## CaLaNpO6 (space group P-31c, no. 163)
hybrid DFT (HSE06) results
computed band gap: 3.02 eV